Computed values

crystal, symmetry, system, theory, remark, ¹⁷O principal hyperfine coupling constant (smallest in magnitude) [MHz], intermediate-magnitude principal value of the ¹⁷O hyperfine tensor [MHz], ¹⁷O A-tensor eigenvalue of largest magnitude [MHz], core-polarization contribution to the ¹⁷O isotropic hyperfine coupling constant [MHz]
monoclinic ZrO2, P21/c, "F on O's site next to Ga on Zr's site, charge -1, spin 1/2, on the O site with 3 Zr at a mean 2.09 Å, about C1 symmetry, nucleus: O with 1 Ga at 1.92 Å and 2 Zr at 2.01 to 2.11 Å, 1.92 Å from the atom with the most spin", DFT-HSE06, this charge is never the stable one, -57.0, -57.4, -77.9, 4.55
baddeleyite-type HfO2, -, "(S_O–Mg_Hf) defect complex, charge +1, spin 1/2, on the O site with 3 Hf at a mean 2.08 Å, about C1 symmetry, nucleus: O with 1 S at 1.61 Å, 2 Hf at 2.15 to 2.31 Å and 1 Mg at 2.47 Å, 1.61 Å from the atom with the most spin", DFT-HSE06, this charge is never the stable one, 8.52, 10.1, -51.9, 15.9
HfSiO4, I41/amd, "Ni on Hf's site, charge 0, spin 1, about C1 symmetry, nucleus: O with 1 Si at 1.62 Å, 1 Ni at 2.12 Å and 1 Hf at 2.17 Å, 2.12 Å from the atom with the most spin", DFT-HSE06, -, -18.5, -18.5, -28.0, 1.61
θ-Al2O3, -, "(Vac_O–Ga_Al) defect complex, charge -1, spin 1/2, on the Al site with 4 O at a mean 1.77 Å and the O site with 3 Al at a mean 1.79 Å, about C1 symmetry, nucleus: O with 3 Al at 1.75 to 1.89 Å, 1.89 Å from the atom with the most spin", DFT-HSE06, -, -48.4, -48.4, -68.2, 4.41
alpha-quartz SiO2, P3221, "Te on O's site, charge +1, spin 1/2, about C1 symmetry, nucleus: O with 2 Si at 1.62 to 1.63 Å, 3.13 Å from the atom with the most spin", DFT-HSE06, -, -2.02, -2.05, -10.9, 2.20
cubic Y2O3, Ia-3, "Ca on Y's site next to N on O's site, charge -1, spin 1/2, on the Y site with 6 O at a mean 2.28 Å, about C1 symmetry, nucleus: O with 3 Y at 2.21 to 2.27 Å and 1 Ca at 2.38 Å, 3.05 Å from the atom with the most spin", DFT-HSE06, -, -1.12, -1.17, -9.42, 2.06
B1 MgO, -, "(Vac_Mg–Li_Mg) defect complex, charge -1, spin 1, about C2v symmetry, nucleus: O with 6 Mg at 2.08 to 2.14 Å, 2.93 Å from the atom with the most spin, mean of 4 alike", DFT-HSE06, -, 1.10, 1.13, -5.09, 1.60